Relaxed structures from a DFT study of Bi on P's site at the P core of the 30° Shockley partial in InP (F-43m)

They can include metastable forms and reference structures, such as a clean host or a free molecule. Learned potentials proposed many of the starting structures, and made any amorphous part.

The defect in the dipole's cell (BiIn288P287, charge -2), relaxed in r2SCAN:
576
Lattice="22.3452 -20.4671 0.9988 21.172 20.4671 -0.9253 0 0 16.707" pbc="T T T"
P 13.01 9.791 -0.42
In 27.557 7.232 -0.253
In 15.438 10.628 -0.284
In 29.921 10.671 -0.326
P 15.471 13.191 -0.253
P 17.897 6.385 -0.24
P 25.151 6.381 -0.198
In 20.313 7.228 -0.199
P 20.293 9.786 -0.209
P 27.525 9.787 -0.247
In 22.707 10.639 -0.199
P 22.719 13.197 -0.153
In 17.896 14.04 -0.171
In 25.13 14.061 -0.178
P 17.967 16.597 -0.073
P 25.176 16.617 -0.088
In 15.787 0.417 0.03
In 20.393 17.467 -0.048
In 27.999 -2.978 0.225
In 13.497 -2.989 0.303
P 32.978 -3.741 0.363
In 11.169 -6.447 0.541
In 32.953 -6.322 0.474
P 8.748 -7.258 0.648
P 11.143 -3.926 0.564
In 6.416 -2.968 0.777
In 35.418 -2.931 0.849
P 6.517 -0.404 0.884
In 4.15 0.449 1.01
P 42.943 -0.441 1.104
In 40.556 0.424 1.172
P 4.403 3.005 1.249
P 35.615 -0.399 1.284
In 6.842 3.874 1.279
P 6.914 6.431 1.396
In 35.926 3.883 1.522
P 35.973 6.431 1.563
In 9.365 7.207 1.587
P 11.866 2.922 1.653
P 33.52 3.126 1.691
P 14.243 6.371 1.745
In 31.149 7.292 1.709
P 31.136 9.833 1.742
In 11.798 10.671 1.65
In 14.278 3.798 1.816
P 28.766 6.388 1.83
In 16.662 7.22 1.837
P 16.657 9.783 1.814
In 26.316 10.63 1.849
P 19.194 2.977 1.933
In 28.828 3.83 1.887
P 21.53 6.38 1.895
In 23.94 7.226 1.891
P 23.907 9.781 1.887
In 19.076 10.631 1.877
P 19.098 13.191 1.921
P 26.308 13.179 1.899
In 21.514 14.049 1.942
P 31.264 -0.454 1.974
In 12.092 0.353 2.03
P 26.431 2.972 1.951
In 21.6 3.825 1.955
P 21.57 16.606 2.038
In 23.985 17.482 2.015
P 17.011 -0.436 2.12
P 24.185 -0.438 2.094
In 19.384 0.426 2.091
In 26.581 0.418 2.062
P 21.934 -3.835 2.248
P 19.524 -17.484 2.303
In 21.932 -16.619 2.254
P 22.006 -14.06 2.337
In 24.424 -13.206 2.336
In 21.996 -6.389 2.331
P 29.235 -3.837 2.347
In 17.098 -2.986 2.278
In 24.343 -2.989 2.257
In 33.507 0.66 2.333
In 17.202 -13.194 2.401
P 17.206 -10.642 2.428
P 24.446 -10.646 2.366
In 19.612 -9.792 2.375
In 26.868 -9.801 2.407
P 19.588 -7.238 2.352
P 26.858 -7.241 2.375
In 14.761 -6.401 2.442
In 29.281 -6.395 2.449
P 14.713 -3.857 2.381
In 31.654 -2.952 2.387
P 31.73 -10.679 2.543
In 12.385 -9.825 2.564
P 12.375 -7.288 2.61
P 34.167 -7.218 2.591
In 9.989 -3.115 2.707
In 7.54 -6.432 2.752
In 36.601 -6.402 2.823
P 7.56 -3.897 2.833
P 36.66 -3.843 2.92
In 39.107 -3.013 3.021
In 7.579 0.512 3.021
P 2.961 -0.423 3.099
P 39.362 -0.463 3.242
In 0.576 0.435 3.154
In 36.974 0.369 3.354
P 8.026 3.032 3.389
P 37.095 2.953 3.575
In 10.545 3.684 3.688
P 10.57 6.293 3.695
In 34.779 7.263 3.669
Bi 10.05 -0.497 3.801
In 32.38 3.986 3.808
P 32.347 6.513 3.801
In 12.986 7.194 3.81
P 13.004 9.777 3.757
In 29.93 10.652 3.848
P 15.549 2.952 3.934
P 17.895 6.379 3.936
In 27.558 7.236 3.921
P 27.527 9.787 3.928
In 15.428 10.627 3.892
P 15.457 13.194 3.925
P 30.037 2.967 3.962
In 17.952 3.82 4.003
In 25.22 3.824 4.032
P 25.154 6.379 3.977
In 20.31 7.224 3.978
P 20.29 9.782 3.967
In 22.703 10.635 3.978
P 22.712 13.191 4.023
In 17.882 14.038 4.011
In 25.123 14.054 3.996
In 30.125 0.388 4.102
P 22.82 2.972 4.051
P 17.943 16.596 4.118
P 25.168 16.61 4.085
In 20.365 17.466 4.135
P 13.47 -0.452 4.233
P 27.737 -0.45 4.188
P 20.6 -0.434 4.186
In 15.818 0.399 4.215
In 22.986 0.42 4.174
P 23.118 -17.472 4.341
In 25.542 -16.608 4.34
In 20.722 -2.986 4.331
In 18.313 -16.631 4.4
P 25.626 -14.047 4.429
In 20.797 -13.209 4.43
P 23.211 -7.241 4.427
In 18.381 -6.393 4.444
P 18.327 -3.843 4.363
P 25.567 -3.842 4.366
In 27.986 -2.993 4.409
P 18.389 -14.068 4.477
In 28.054 -13.201 4.489
P 20.815 -10.649 4.461
P 28.089 -10.635 4.508
In 16.004 -9.802 4.529
In 23.229 -9.798 4.452
P 15.984 -7.255 4.516
In 25.629 -6.398 4.452
P 32.991 -3.73 4.537
In 13.529 -2.984 4.484
P 13.607 -10.666 4.628
In 30.522 -9.797 4.614
P 30.535 -7.221 4.557
In 32.955 -6.315 4.65
In 11.193 -6.488 4.744
P 8.759 -7.275 4.819
P 11.182 -3.969 4.797
In 6.406 -2.974 4.933
In 35.457 -2.974 5.02
P 6.452 -0.412 5.134
In 33.592 0.652 5.13
In 4.097 0.452 5.24
P 42.873 -0.439 5.296
In 40.486 0.424 5.375
P 4.388 3.005 5.436
P 35.834 -0.476 5.487
In 6.833 3.856 5.487
P 6.91 6.415 5.593
In 35.952 3.889 5.681
P 35.981 6.434 5.747
P 11.831 2.862 5.847
In 9.362 7.194 5.756
In 11.794 10.666 5.824
P 33.563 3.101 5.865
P 14.226 6.339 5.916
In 31.142 7.291 5.91
P 31.136 9.827 5.928
In 14.258 3.76 5.983
In 28.816 3.83 6.03
P 28.759 6.387 6.004
In 16.648 7.203 6.008
P 16.647 9.768 5.988
In 26.318 10.628 6.024
P 19.202 2.976 6.106
P 26.421 2.971 6.125
In 21.606 3.825 6.132
P 21.533 6.38 6.071
In 23.943 7.226 6.065
P 23.909 9.78 6.062
In 19.068 10.619 6.052
P 19.091 13.178 6.095
P 26.311 13.179 6.07
In 21.505 14.039 6.116
P 31.47 -0.383 6.179
P 21.557 16.596 6.209
In 23.967 17.47 6.184
P 17.055 -0.445 6.298
P 24.16 -0.443 6.289
In 12.053 0.308 6.275
In 19.419 0.428 6.273
In 26.546 0.417 6.264
In 21.912 -16.614 6.434
P 21.932 -3.838 6.435
In 24.341 -2.993 6.441
P 19.502 -17.483 6.482
P 21.998 -14.055 6.515
In 24.415 -13.198 6.517
P 24.445 -10.638 6.544
P 19.588 -7.239 6.538
In 21.996 -6.392 6.513
P 14.753 -3.883 6.544
P 29.26 -3.814 6.521
In 17.129 -2.996 6.455
In 17.209 -13.192 6.579
P 17.208 -10.641 6.614
In 19.613 -9.792 6.556
In 26.868 -9.791 6.588
P 26.866 -7.23 6.553
In 14.783 -6.426 6.619
In 29.292 -6.377 6.625
In 31.683 -2.908 6.564
P 31.727 -10.69 6.718
In 12.401 -9.884 6.742
P 12.415 -7.36 6.779
P 34.162 -7.223 6.767
In 7.545 -6.437 6.913
In 9.959 -3.105 6.896
In 36.596 -6.409 7.013
P 7.542 -3.894 7.001
P 36.645 -3.85 7.127
In 39.083 -2.998 7.212
In 7.654 0.419 7.236
P 2.889 -0.436 7.287
In 0.527 0.442 7.328
P 39.301 -0.445 7.466
In 36.913 0.449 7.609
P 8.071 2.954 7.565
P 9.922 -0.633 7.73
P 37.093 3.004 7.769
In 10.561 3.701 7.878
P 10.571 6.299 7.871
In 34.773 7.253 7.86
P 13.004 9.777 7.931
In 32.365 3.9 7.958
P 32.356 6.45 7.971
In 12.99 7.196 7.981
In 29.919 10.651 8.024
P 15.549 2.958 8.104
P 29.999 2.999 8.13
P 17.892 6.377 8.109
In 27.555 7.225 8.101
P 20.287 9.779 8.143
P 27.522 9.779 8.105
In 15.431 10.619 8.069
P 15.464 13.183 8.101
In 30.18 0.453 8.209
P 22.821 2.972 8.232
In 17.958 3.819 8.172
In 25.224 3.824 8.213
P 25.149 6.378 8.156
In 20.309 7.222 8.153
In 22.701 10.63 8.154
P 22.706 13.186 8.198
In 17.888 14.034 8.185
In 25.117 14.041 8.168
P 13.47 -0.495 8.331
P 27.788 -0.433 8.338
In 15.816 0.411 8.339
P 17.955 16.591 8.284
P 25.142 16.594 8.255
In 20.377 17.463 8.315
P 20.582 -0.435 8.392
In 22.97 0.419 8.373
P 23.106 -17.469 8.518
In 25.53 -16.599 8.52
P 25.579 -3.834 8.543
In 20.719 -2.987 8.518
In 18.323 -16.619 8.589
P 25.618 -14.042 8.608
In 20.799 -13.204 8.613
P 20.819 -10.646 8.641
In 23.232 -9.794 8.632
P 23.217 -7.237 8.606
In 18.379 -6.394 8.632
In 25.634 -6.39 8.629
P 18.323 -3.842 8.56
In 13.551 -3.032 8.626
In 27.998 -2.978 8.58
P 18.392 -14.06 8.66
In 28.049 -13.203 8.675
P 28.086 -10.639 8.688
In 15.997 -9.806 8.715
P 15.98 -7.256 8.713
P 30.53 -7.226 8.733
P 32.977 -3.743 8.716
P 13.599 -10.67 8.837
In 30.519 -9.802 8.787
In 32.951 -6.324 8.827
In 11.191 -6.562 8.864
P 11.231 -4.053 8.863
P 8.746 -7.278 8.989
In 6.368 -2.998 9.103
In 35.417 -2.931 9.204
P 6.382 -0.439 9.262
In 4.052 0.469 9.382
P 42.906 -0.446 9.497
In 40.528 0.424 9.544
P 35.618 -0.4 9.64
P 4.399 3.009 9.604
In 6.866 3.82 9.654
P 6.918 6.386 9.764
In 35.927 3.878 9.885
P 35.976 6.426 9.937
In 9.362 7.196 9.934
P 9.948 -0.649 9.99
P 11.886 2.913 10.018
P 33.52 3.125 10.048
In 11.796 10.664 10.001
P 14.242 6.374 10.092
In 31.15 7.293 10.064
P 31.135 9.836 10.098
In 14.296 3.809 10.159
In 28.829 3.831 10.242
P 21.528 6.378 10.248
P 28.766 6.39 10.185
In 16.666 7.218 10.187
In 23.939 7.227 10.244
P 16.656 9.78 10.167
P 23.91 9.782 10.239
In 19.076 10.629 10.231
In 26.32 10.634 10.2
P 26.315 13.187 10.243
P 31.267 -0.454 10.33
P 19.187 2.975 10.284
P 26.432 2.973 10.306
In 21.596 3.821 10.307
P 19.098 13.188 10.275
In 21.515 14.044 10.297
In 12.247 0.384 10.367
In 26.586 0.42 10.422
P 21.571 16.602 10.393
In 23.986 17.473 10.369
P 16.954 -0.432 10.486
P 24.191 -0.438 10.462
In 19.346 0.423 10.456
In 21.918 -16.614 10.618
P 21.939 -3.837 10.615
In 17.105 -2.983 10.638
In 24.348 -2.989 10.617
P 19.512 -17.484 10.663
P 21.998 -14.056 10.696
In 24.414 -13.201 10.701
P 24.443 -10.642 10.724
In 19.614 -9.794 10.735
P 19.593 -7.24 10.719
P 26.857 -7.238 10.73
In 22.001 -6.391 10.691
P 14.719 -3.855 10.742
P 29.235 -3.837 10.701
In 31.654 -2.952 10.741
In 33.509 0.66 10.69
In 17.203 -13.195 10.762
P 17.209 -10.644 10.795
In 26.863 -9.796 10.766
In 14.76 -6.405 10.8
In 29.281 -6.394 10.802
P 31.727 -10.689 10.893
In 12.384 -9.822 10.936
P 34.164 -7.223 10.943
In 9.98 -3.102 10.852
P 12.37 -7.281 10.985
In 7.547 -6.423 11.088
In 36.599 -6.406 11.178
P 7.566 -3.878 11.15
In 7.823 0.411 11.196
P 36.656 -3.846 11.275
In 39.104 -3.016 11.382
P 2.95 -0.435 11.482
In 0.571 0.437 11.532
P 39.353 -0.468 11.616
In 36.968 0.365 11.719
P 8.137 2.929 11.727
P 37.094 2.948 11.937
P 10.582 6.318 12.045
In 34.775 7.281 12.034
In 10.605 3.728 12.058
P 13.009 9.786 12.11
In 32.382 3.992 12.163
P 32.347 6.52 12.157
In 13.002 7.207 12.165
In 15.434 10.633 12.246
In 29.931 10.674 12.199
P 15.536 2.973 12.289
P 30.039 2.971 12.317
P 17.894 6.377 12.289
P 25.155 6.384 12.331
In 20.311 7.224 12.332
In 27.56 7.246 12.275
P 20.294 9.783 12.32
P 27.53 9.8 12.282
In 22.709 10.638 12.332
P 15.461 13.198 12.278
In 25.14 14.06 12.348
P 22.816 2.974 12.406
In 17.954 3.817 12.357
In 25.218 3.827 12.385
P 22.726 13.196 12.375
In 17.888 14.039 12.366
P 25.199 16.618 12.428
P 20.574 -0.434 12.544
P 27.743 -0.449 12.545
In 15.691 0.423 12.542
In 22.967 0.421 12.53
In 30.129 0.392 12.457
P 17.953 16.597 12.473
In 20.378 17.464 12.494
P 13.283 -0.441 12.574
P 23.123 -17.471 12.696
In 25.55 -16.611 12.701
P 18.314 -3.836 12.73
P 25.571 -3.841 12.723
In 20.713 -2.985 12.691
In 18.31 -16.631 12.762
P 18.39 -14.07 12.837
P 25.626 -14.05 12.786
In 20.795 -13.209 12.791
In 28.057 -13.21 12.844
P 20.817 -10.65 12.82
In 23.229 -9.797 12.81
P 23.215 -7.241 12.786
In 18.375 -6.388 12.803
In 25.63 -6.394 12.808
In 13.477 -2.99 12.805
In 27.989 -2.992 12.765
P 28.09 -10.643 12.859
In 16.001 -9.79 12.889
P 15.975 -7.242 12.882
P 30.534 -7.223 12.908
P 32.989 -3.733 12.891
P 13.601 -10.643 13.005
In 30.521 -9.799 12.963
In 11.132 -6.354 13.045
In 32.955 -6.317 13.003
P 11.073 -3.787 13.051
P 8.743 -7.246 13.171
In 6.445 -2.978 13.283
In 35.454 -2.976 13.375
P 6.699 -0.421 13.374
In 4.282 0.432 13.509
In 33.59 0.655 13.487
P 42.883 -0.443 13.67
In 40.494 0.424 13.74
P 35.827 -0.479 13.848
P 4.441 2.991 13.769
In 6.893 3.812 13.817
P 6.932 6.385 13.924
In 35.95 3.892 14.037
P 35.981 6.438 14.101
In 9.367 7.207 14.111
P 11.861 2.922 14.209
P 33.563 3.104 14.22
In 11.798 10.67 14.179
P 14.24 6.369 14.276
In 31.144 7.312 14.263
P 16.658 9.782 14.342
P 31.132 9.853 14.281
In 14.279 3.799 14.355
In 28.818 3.839 14.382
P 21.532 6.38 14.425
P 28.763 6.398 14.357
In 16.662 7.219 14.366
In 23.943 7.23 14.419
P 23.914 9.786 14.417
In 19.079 10.629 14.406
In 26.323 10.642 14.381
P 19.106 13.188 14.448
P 26.322 13.196 14.429
P 31.47 -0.383 14.534
P 19.191 2.977 14.463
P 26.423 2.975 14.477
In 21.6 3.823 14.486
In 21.523 14.049 14.47
In 24.012 17.481 14.536
P 16.952 -0.428 14.626
P 24.16 -0.442 14.635
In 19.346 0.423 14.608
In 26.546 0.421 14.614
P 21.592 16.606 14.561
In 12.027 0.38 14.658
P 19.51 -17.484 14.836
In 21.92 -16.618 14.79
P 21.931 -3.837 14.789
In 17.079 -2.98 14.802
In 24.34 -2.991 14.794
P 22.001 -14.059 14.871
In 17.209 -13.188 14.934
In 24.417 -13.2 14.873
P 24.449 -10.64 14.898
In 19.614 -9.79 14.911
In 26.869 -9.789 14.936
P 19.588 -7.237 14.891
P 26.869 -7.229 14.904
In 21.996 -6.39 14.867
P 14.687 -3.839 14.897
P 29.263 -3.815 14.875
In 31.684 -2.908 14.918
P 17.209 -10.638 14.968
In 14.751 -6.388 14.966
In 29.295 -6.378 14.978
P 31.73 -10.681 15.069
In 12.373 -9.785 15.085
P 12.348 -7.237 15.107
P 34.164 -7.219 15.12
In 9.945 -2.937 15.239
In 7.553 -6.404 15.283
In 36.599 -6.407 15.366
P 7.567 -3.863 15.367
P 36.648 -3.849 15.481
In 7.853 0.432 15.545
In 39.088 -2.999 15.564
P 3.018 -0.424 15.578
In 0.624 0.433 15.655
P 39.301 -0.446 15.822
P 10.095 -0.538 15.943
P 8.093 2.986 15.93
In 36.913 0.45 15.963
P 37.097 3.004 16.119
In 10.57 3.742 16.241
P 10.578 6.333 16.224
In 34.765 7.277 16.198
In 32.364 3.907 16.309
P 32.355 6.458 16.32
In 12.998 7.211 16.345
P 15.551 2.967 16.47
P 29.999 3.002 16.481
In 17.957 3.826 16.535
In 30.179 0.455 16.561
P 22.82 2.973 16.585
In 25.223 3.826 16.565
P 13.432 -0.452 16.731
P 20.566 -0.433 16.709
P 27.788 -0.433 16.688
In 22.958 0.419 16.709
P 23.134 -17.474 16.861
In 18.327 -16.62 16.941
In 25.561 -16.618 16.858
P 18.302 -3.835 16.893
P 25.58 -3.834 16.894
In 20.702 -2.985 16.861
P 18.395 -14.061 17.011
P 25.633 -14.055 16.951
In 20.802 -13.205 16.966
In 28.059 -13.202 16.998
P 20.822 -10.646 16.993
P 28.09 -10.638 17.029
In 23.234 -9.794 16.984
P 15.963 -7.242 17.047
P 23.219 -7.237 16.958
In 18.365 -6.388 16.974
In 25.636 -6.391 16.981
In 15.991 -9.792 17.059
In 30.522 -9.8 17.141
P 30.533 -7.224 17.087
P 13.585 -10.639 17.157
